{"formula": "wurtzite GaN", "sg": "P63mc", "case": "Ni on Ga's site, charge -1, spin 1, about C1 symmetry, nucleus: N with 3 Ga at 1.91 Å and 1 Ni at 2.02 Å, 2.02 Å from the atom with the most spin", "xc": "PBEsol on HSE06 geometries", "isotropic ¹⁴N hyperfine coupling a [MHz]": 10.9, "axial ¹⁴N hyperfine coupling b (A∥ = a + 2b) [MHz]": 2.86, "quadrupole coupling eQVzz/h of ¹⁴N [MHz]": -0.28, "net spin on the atom (in its Voronoi cell) [electrons]": 0.123}
{"formula": "beta-Si₃N₄", "sg": "#176", "case": "carbon substituting for silicon (C_Si), charge +1, spin 1/2, about Cs symmetry, nucleus: N with 2 Si at 1.72 to 1.73 Å, with the most spin", "xc": "r2SCAN on HSE06 geometries", "remark": "in a test radical the isotropic part was over 25% off the all-electron value", "isotropic ¹⁴N hyperfine coupling a [MHz]": 47.5, "axial ¹⁴N hyperfine coupling b (A∥ = a + 2b) [MHz]": 36.7}
{"formula": "sinoite (Si₂N₂O)", "case": "copper substituting for silicon (Cu_Si), charge +1, spin 2, about C1 symmetry, nucleus: N with 2 Si at 1.76 Å and 1 Cu at 1.85 Å, 1.85 Å from the atom with the most spin", "xc": "DD-PBE0 on HSE06 geometries", "isotropic ¹⁴N hyperfine coupling a [MHz]": 13.7, "axial ¹⁴N hyperfine coupling b (A∥ = a + 2b) [MHz]": 8.23, "quadrupole coupling eQVzz/h of ¹⁴N [MHz]": 4.10, "net spin on the atom (in its Voronoi cell) [electrons]": 0.861}